First-principles data

r2SCAN+rVV10 predicts that magnesium sulfide (MgS) (Cmmm) has a ΔH<sub>f</sub> of -1.64 eV/atom. In the lab, MgS (Fm-3m) shows a formation enthalpy of -346 kJ/mol (298.15 K).
r²SCAN predicts that chalcopyrite copper aluminum disulfide has a ρ of 3.50 g/cm3, a formation energy with respect to competing phases of -62 meV atom⁻¹ and a cohesive energy of the solid of 4.32 eV/atom. Measurements on it find a density of 3.47 g/cm³ (chalcopyrite).
evGW0 gives HgZnSiTe<sub>4</sub> (I-4) a calculated energy band gap of 1.86 eV.
r2SCAN+rVV10 gives Mg3SbBr3 (Pm-3m) a ρ of 4.00 g/cm3, a formation energy with respect to competing phases of 95 meV atom⁻¹ and a cohesive energy of the solid of 2.99 eV/atom.
r2SCAN+rVV10 predicts that V<sub>2</sub>OBr<sub>4</sub> (C2/m) has a net magnetization of 0.57 μB/atom.
r²SCAN predicts that Na2HfF6 (P321) (remark: without LO-TO splitting) has a maximum zone-center phonon frequency (no LO-TO splitting) of 596 cm-1.
r2SCAN+rVV10 gives LiCu<sub>3</sub>HfTe<sub>4</sub> (lithium copper hafnium telluride) (P-43m) a DOS effective mass of electrons m<sub>de</sub> of 2.83 m_0, a m*<sub>e</sub> along the lightest axis of 0.92 m_0, a largest principal value of the conduction-band effective mass tensor of 0.92 m_0, a vertical energy gap from the conduction band edge to the next band up of 0.65 eV, a hole DOS mass of 1.44 m_0 and a hole effective mass in the lightest direction of 0.67 m_0.
r²SCAN predicts that BaPd2Sn (P63/mmc) has a ΔH<sub>f</sub> of -0.73 eV/atom.
linear response in PBEsol predicts that ThAuGe (thorium gold germanide) (P3m1) has an EPC constant λ of 0.78.
r²SCAN predicts that ZrGaAlSi (zirconium gallium aluminum silicide) (I4/mmm) has a ρ of 5.38 g/cm3, a cohesive energy of the solid of 4.61 eV/atom and a total DOS at the Fermi energy of 0.256 per eV per atom.
r²SCAN predicts that Y<sub>2</sub>CuSi<sub>3</sub> (yttrium copper silicide) (P6/mmm) has an average volume per atom of 18.7 A^3/atom.
rev-vdW-DF2 gives Li<sub>3</sub>MgZn<sub>2</sub>Sb<sub>3</sub> (lithium magnesium zinc antimonide) (Imm2) a net magnetization of 0.00 μB/atom.